Computed values

We ran PBEsol ΔSCF on r2SCAN+rVV10 geometries on a C atom (bonded to H, O and 2 C) of intact adsorbed AlMe2(OiPr) on (-111)-oriented monoclinic ZrO2 after surface hydroxylation (4.5 × 10¹⁴ OH/cm² in bridging sites) (coverage 0.75 × 10¹⁴ cm⁻²) (remark: not checked against measurements; a bond of the surface opens) and found that its core-level C 1s binding-energy shift (relative to C bonded to H, O and 2 C in gaseous AlMe2(OiPr)) is -0.96 eV.
When an Al atom (bonded to 1 O at 1.86 Å and 7 Ti at 2.79 to 3.07 Å; bonded to the added O; in the electrode's outer plane) at interstitial O (1.9 Å into the monoclinic HfO2(001) from the electrode's outer plane) in a stack of m-phase HfO2(001) contacted on both sides by Ti3AlC(001) is calculated with r2SCAN ΔSCF (remark: atoms' shifts narrowly missed their lab check; one small model of the interface; the stack's own moments are left out), the core-level Al 2p binding energy (from the Fermi level, calibrated to one measured line) is 72.87 eV.
When a 2-atom In cluster on bare W-terminated WC(0001) (most stable structure that is 3D or stands on the surface) is calculated with r2SCAN+rVV10, the shortest In-In distance within the cluster is 2.91 Å, the shortest distance to a surface W atom is 2.88 Å, the net Bader charge on the cluster is 0.17 e, the net Hirshfeld spin moment on the cluster is 0.0 μB and the adhesion energy against the free cluster frozen in this shape (positive if bound) is 3.34 eV.
We ran HSE06 on r2SCAN+rVV10 geometries on Mg-substituted polar orthorhombic ZrO2 with Mg on 3.12% of cation sites, having compensating vacancies on 1.56% and uncompensated vacancies on 1.56% of its O sites (stress-free, one SQS (Zr31MgO62), homogeneous switching, polar layers become spacers and spacers become polar) and found that its theoretical band gap (at the transition state) is 2.18 eV.